Relaxed structures from a DFT study of the reaction SiH3Cl* → SiH2Cl* + H* on Ru/Si-terminated CsCl-type RuSi(110) precovered with 6.2 CO per nm²

They can include metastable forms and reference structures, such as a clean host or a free molecule. Learned potentials proposed many of the starting structures, and made any amorphous part.

A slab (C6O6Ru32Si32), relaxed in rev-vdW-DF2 with the first 32 atoms held:
76
Lattice="10.1525 0 0 -3.3842 9.5719 0 0 0 22.5" pbc="T T F"
Ru 0.846 1.196 6
Si 3.384 1.196 6
Ru 5.922 1.196 6
Si 8.46 1.196 6
Si 0 3.59 6
Ru 2.538 3.59 6
Si 5.076 3.59 6
Ru 7.614 3.59 6
Ru -0.846 5.982 6
Si 1.692 5.982 6
Ru 4.23 5.982 6
Si 6.768 5.982 6
Si -1.692 8.375 6
Ru 0.846 8.375 6
Si 3.384 8.375 6
Ru 5.922 8.375 6
Si 0 0 8.072
Ru 2.538 0 8.072
Si 5.076 0 8.072
Ru 7.614 0 8.072
Ru -0.846 2.393 8.072
Si 1.692 2.393 8.072
Ru 4.23 2.393 8.072
Si 6.768 2.393 8.072
Si -1.692 4.786 8.072
Ru 0.846 4.786 8.072
Si 3.384 4.786 8.072
Ru 5.922 4.786 8.072
Ru -2.538 7.179 8.072
Si 0 7.179 8.072
Ru 2.538 7.179 8.072
Si 5.076 7.179 8.072
Ru 5.852 1.253 10.134
Ru 4.305 5.933 10.134
Ru 5.972 8.344 10.118
Ru 0.8 8.412 10.118
Si 3.384 8.374 10.133
Ru 0.843 1.203 10.175
Si 3.38 1.205 10.167
Si 8.44 1.163 10.16
Si 0 3.59 10.162
Ru 2.514 3.615 10.167
Si 5.079 3.593 10.157
Ru 7.642 3.57 10.167
Ru -0.839 5.981 10.174
Si 1.712 6.017 10.159
Si 6.779 5.983 10.167
Si -1.689 8.38 10.159
Ru 2.591 7.187 12.075
Ru 4.172 9.557 12.073
Si 6.77 2.348 12.198
Si 1.681 2.43 12.196
Si -1.678 4.752 12.197
Si 3.382 4.834 12.2
Si 0.075 7.222 12.197
Si 6.69 9.532 12.198
Ru -0.815 2.335 12.348
Ru 4.174 2.452 12.316
Ru 0.809 4.836 12.348
Ru 5.997 4.757 12.316
Si 5.06 7.223 12.314
Ru 7.589 7.222 12.303
Si 1.711 9.525 12.319
Ru -0.798 9.558 12.303
C 2.28 0.182 14.177
C 9.174 2.287 14.236
C 4.3 2.352 14.214
C 0.967 4.882 14.236
C 5.884 4.862 14.214
C -2.257 7.04 14.178
O 2.073 0.317 15.303
O -2.044 6.925 15.306
O 9.071 2.248 15.385
O 4.386 2.284 15.362
O 1.064 4.915 15.386
O 5.814 4.943 15.362
